First-principles data

At the r2SCAN meta-GGA level, OsAs2Se (space group P21/c) (temperature: 300, doping: 20) shows a complexity factor with 10²⁰ electrons per cm³ at 300 K of 0.9, a ratio of the best axis's peak power factor with electrons at 300 K to the worst axis's at that doping of 3.3, a complexity factor with 10²⁰ holes per cm³ at 300 K of 1.3, a ratio of the best axis's peak power factor with holes at 300 K to the worst axis's at that doping of 3.7 and a two-signed Seebeck coefficient at 300 K of 0.0 μV/K.
At the r2SCAN meta-GGA level, a (001)-oriented RhNbO₄ surface (space group Pbcn, #60) shows an ionization potential of 6.6 eV.
At the a learned potential (on structures that it relaxed and DFT didn't) level, KLaNb₄O₁₂ (space group Amm2, #38) (ion: Li, by: interstitial, directions: 1) shows a migration barrier for interstitial Li along the easiest path, by a learned potential of 0.40 eV.
At the B3LYP level, Zn₈Be₈TiGe₁₅N₃₂ (space group P4̄, #81) shows a net moment of 0.0 μB per atom.
According to r2SCAN meta-GGA, the (0001) surface of Ni2Cu5Sn4Sb4 (space group P-3m1) (slab: large) has an adsorption energy of S by r2SCAN of 0.50 eV.
According to r2SCAN meta-GGA, ZnCoS2 (space group I-42d) has a net moment of 0.0 μB per atom.
According to HSE06 hybrid DFT, Pb2La2O7 (space group Fd-3m) has a calculated band gap of 2.2 eV.
At the r2SCAN meta-GGA level, Y₂TcRh₅B₂ (space group I4/mmm, #139) shows a largest atomic moment of 0.66 μB, a magnetisation of 0.15 T, a size of the spin polarisation at Fermi level of 22 % and a lead of parallel spins over the best other order of 11 meV per magnetic atom.